Simulation summary

According to r2SCAN+rVV10 with HSE06 band edges, P63/mmc Ti2AlC(0001) on Fd-3m MgRh2O4(111) (remark: this method failed a lab check: a barrier's change between two metals on one substrate) has a Schottky barrier height for electrons of 0.38 eV and a Schottky barrier height for holes of 2.73 eV.

According to r2SCAN+rVV10 with HSE06 band edges, 1L-WSSe (Se side down) supported on Td-MoTe2 (remark: this method failed a lab check: a barrier's change between two contacts, against spectra) has a Schottky barrier height for electrons of 1.372 eV and a Schottky barrier height for holes of 0.558 eV.

At the DFT (r2SCAN) level, a largely disordered HfNi electrode on hafnium oxide, with 7 O/nm² at the interface (remark: a learned potential made the glass; this method failed its lab check) shows a Φm,eff of 3.729 eV.

At the r2SCAN+rVV10 level, a GST(0001)/barium hexafluorogermanate (11-20) junction shows an ideal work of separation of 0.21 J m⁻², a smallest cross-interface atomic separation of 3.09 angstrom and an interface dipole (ID) of -0.07 eV.

According to r2SCAN+rVV10, the rhodium(111)/cubic perovskite-type potassium tantalate (110) interface (remark: this method failed a lab check: a work of adhesion's change between two substrates) has an ideal work of separation of 1.07 J m⁻², a work of adhesion (limited to the metal's work of cohesion) of 1.07 J m⁻² and an angle of contact of 127 °.

At the r2SCAN+rVV10 with HSE06 band edges level, the indium(101)/X1 oxyorthosilicate-type lanthanum oxyorthosilicate (−101) interface shows a Schottky barrier height for electrons of 2.49 eV.

At the r2SCAN+rVV10 with HSE06 band edges level, zinc telluride (110)/barium sulfide (100) shows a VBM of ZnTe relative to BaS of 0.88 eV and a CBM of ZnTe relative to BaS of -0.15 eV.

At the r2SCAN+rVV10 with HSE06 band edges level, the tin(100)/wolframite-type magnesium tungstate (−111) interface shows a Schottky barrier height for electrons of 0.47 eV.

At the r2SCAN with hybrid band edges level, the gallium nitride/Nd0.6Sc0.4O1.09N0.27 interface (remark: a learned potential made the glass; this method failed a lab check: barrier for electrons; 4f levels left out) shows a CBM of Nd0.6Sc0.4O1.09N0.27 relative to GaN of 1.12 eV.

According to r2SCAN+rVV10, 1L-SnS supported on Td-MoTe2 has an unrelaxed work of adhesion of 0.321 J m⁻², an interfacial spacing of 3.227 angstrom, a contact work function of 4.642 eV and a change in E_vac after adding the 2D layer of -0.015 eV.

According to DFT (r2SCAN), a crystalline Mo3AlN4 electrode on zirconia, with 7 O/nm² at the interface (remark: a learned potential made the glass; this method failed its lab check) has a Φm,eff of 4.950 eV.

At the r2SCAN+rVV10 level, AgMg(110) on Ga2O3(11−20) (corundum structure) shows an interfacial separation of 1.70 angstrom.